Simulation summary

When ordered Ta0.5Nb1.5CN (R-3m) ((0001) in-plane biaxial strain of -1.6%) is calculated with PBE, the density of states within about 0.2 eV of the Fermi energy is 0.429 states/eV per atom, the elastic strain energy is 9.737 meV per atom and the ⟨σ∥⟩ (tension positive) is -8.663 GPa.